Ag5 Ca6 Pd1 (space group Cmmm) / DFT (r2SCAN) / permittivity at 633 nm (ε1) -11 / permittivity at 633 nm (ε2) 7.3
Cu6AuZn12 (space group R-3) / DFT (r2SCAN) / permittivity at 633 nm (ε1) -17 / permittivity at 633 nm (ε2) 20